optB88-vdW//r²SCAN+rVV10 predicts that tricarbonyl(2,3-dimethylbutadiene)ruthenium adsorbed on a full inhibitor layer of butylphosphonic acid (bound by BuPO3H2 → PC4H10O3* + ½ H2; 5.4 per nm²) on clean Cu(111) surface (1.48 nm² supercell) (remark: not checked against measurements) has a molecular adsorption energy (negative if bound) of -0.60 eV.